Simulation summary

compound; space group; theory; shear modulus [GPa]; Young's modulus [GPa]
2H-barium nickelate; P63/mmc; DFT-r2SCAN; 29.4; 80.2
Cu3Co2RhO6; C2/m; r2SCAN+U; 63; 171
Be2Ge3O8; Pmn21; DFT-r2SCAN; 133; 332
BeCN2; I-42d; r2SCAN+rVV10; 56; 145